DFT results

DFT (r2SCAN) run on LaBiCu2O2Se2 (P4mm) finished: conduction-band density-of-states effective mass = 0.24 mₑ, Nc at 300 K = 3e+18 cm⁻³, energy difference between the first and second conduction bands = 1.31 eV, hole effective mass mp* = 1.2 mₑ, hole density-of-states effective mass = 3.9 mₑ, NV (300 K) = 1.9e+20 cm⁻³
r²SCAN+U run on Ni3OF5 (P1, #1) finished: conduction-band density-of-states effective mass = 26 mₑ, Nc at 300 K = 3.4e+21 cm⁻³, separation between the lowest conduction band and the next one of the same spin = 0.06 eV, hole effective mass mp* = 10 mₑ, hole density-of-states effective mass = 8.5 mₑ, NV (300 K) = 6.3e+20 cm⁻³
DFT (r2SCAN) run on YAuGeS3 (Cmcm, #63) finished: conduction-band density-of-states effective mass = 1.0 mₑ, Nc at 300 K = 2.6e+19 cm⁻³, energy difference between the first and second conduction bands = 0.82 eV, hole effective mass mp* = 0.56 mₑ, hole density-of-states effective mass = 0.71 mₑ, NV (300 K) = 1.5e+19 cm⁻³
DFT (r2SCAN) run on BaLa2MgO5 (Immm) finished: conduction-band density-of-states effective mass = 0.99 mₑ, Nc at 300 K = 2.5e+19 cm⁻³, energy difference between the first and second conduction bands = 1.78 eV, hole effective mass mp* = 3.1 mₑ, hole density-of-states effective mass = 5.2 mₑ, NV (300 K) = 2.9e+20 cm⁻³
DFT (r2SCAN) run on sodium strontium bismuth oxide (NaSrBiO3) (P21/m, #11) finished: conduction-band density-of-states effective mass = 1.7 mₑ, Nc at 300 K = 5.7e+19 cm⁻³, energy difference between the first and second conduction bands = 0.21 eV, hole effective mass mp* = 2.9 mₑ, hole density-of-states effective mass = 6.9 mₑ, NV (300 K) = 4.5e+20 cm⁻³
DFT (r2SCAN) run on (H3O)BePO4 (Pna21) finished: conduction-band density-of-states effective mass = 0.55 mₑ, Nc at 300 K = 1e+19 cm⁻³, energy difference between the first and second conduction bands = 1.64 eV, hole effective mass mp* = 4.1 mₑ, hole density-of-states effective mass = 4.4 mₑ, NV (300 K) = 2.3e+20 cm⁻³
r²SCAN+rVV10 run on Ba2SiS4 (P21/c, #14) finished: conduction-band density-of-states effective mass = 3.7 mₑ, Nc at 300 K = 1.8e+20 cm⁻³, energy difference between the first and second conduction bands = 0.00 eV, hole effective mass mp* = 2.3 mₑ, hole density-of-states effective mass = 8.3 mₑ, NV (300 K) = 6e+20 cm⁻³
DFT (r2SCAN) run on Cs2YbFe(CN)6 (Fm-3m, #225) finished: conduction-band density-of-states effective mass = 4.7 mₑ, Nc at 300 K = 2.5e+20 cm⁻³, energy difference between the first and second conduction bands = 0.00 eV, E(VB) − E(VB−1) = 0.00 eV
DFT (r2SCAN) run on Y4AlSbS9 (Aea2, #41) finished: conduction-band density-of-states effective mass = 4.2 mₑ, Nc at 300 K = 2.2e+20 cm⁻³, energy difference between the first and second conduction bands = 0.00 eV, hole effective mass mp* = 4.3 mₑ, hole density-of-states effective mass = 7.3 mₑ, NV (300 K) = 5e+20 cm⁻³
r²SCAN+U run on sodium magnesium manganese chloride (Na2MgMnCl6) (R3, #146) finished: conduction-band density-of-states effective mass = 14 mₑ, Nc at 300 K = 1.3e+21 cm⁻³, separation between the lowest conduction band and the next one of the same spin = 0.01 eV, hole effective mass mp* = 38 mₑ, hole density-of-states effective mass = 20 mₑ, NV (300 K) = 2.2e+21 cm⁻³
r²SCAN+rVV10 run on C36H34O4 (P-1, #2) finished: conduction-band density-of-states effective mass = 1.9 mₑ, Nc at 300 K = 6.7e+19 cm⁻³, energy difference between the first and second conduction bands = 0.33 eV, hole effective mass mp* = 5.0 mₑ, hole density-of-states effective mass = 7.3 mₑ, NV (300 K) = 5e+20 cm⁻³
r²SCAN+rVV10 run on KOsONCl5 (P21/m, #11) finished: conduction-band density-of-states effective mass = 22 mₑ, Nc at 300 K = 2.6e+21 cm⁻³, separation between the lowest conduction band and the next one of the same spin = 0.00 eV, hole effective mass mp* = 5.6 mₑ, in-plane mh* = 3.8 mₑ, hole density-of-states effective mass = 9.2 mₑ
DFT (r2SCAN) run on Li5PSe4F2 (Amm2, #38) finished: conduction-band density-of-states effective mass = 0.81 mₑ, Nc at 300 K = 1.8e+19 cm⁻³, energy difference between the first and second conduction bands = 1.29 eV, hole effective mass mp* = 1.2 mₑ, hole density-of-states effective mass = 1.5 mₑ, NV (300 K) = 4.7e+19 cm⁻³
r²SCAN+U run on rubidium barium manganese oxide (RbBaMnO4) (Pnma, #62) finished: conduction-band density-of-states effective mass = 5.2 mₑ, Nc at 300 K = 3e+20 cm⁻³, separation between the lowest conduction band and the next one of the same spin = 0.00 eV, spin splitting between the conduction band edges = 0.81 eV, hole effective mass mp* = 4.7 mₑ, hole density-of-states effective mass = 3.4 mₑ
r²SCAN+rVV10 run on cesium cerium chloride (Cs2CeCl6) (Fm-3m, #225) finished: conduction-band density-of-states effective mass = 40 mₑ, Nc at 300 K = 6.3e+21 cm⁻³, energy difference between the first and second conduction bands = 0.20 eV, hole effective mass mp* = 2.5 mₑ, hole density-of-states effective mass = 9.6 mₑ, NV (300 K) = 7.5e+20 cm⁻³
r²SCAN+rVV10 run on LiLaSe2 (R-3m) finished: conduction-band density-of-states effective mass = 1.3 mₑ, Nc at 300 K = 3.6e+19 cm⁻³, energy difference between the first and second conduction bands = 1.23 eV, hole effective mass mp* = 0.97 mₑ, hole density-of-states effective mass = 2.0 mₑ, NV (300 K) = 7.1e+19 cm⁻³